When L12 TiPt3 (Pm-3m) (at 12 GPa) is calculated with r²SCAN, the lowest zone-center optical phonon frequency (negative if imaginary) is 113.8 1/cm. When Pb3Ge2Se2Te3 (R3m) is calculated with r²SCAN, the formation energy is -0.35 eV per atom.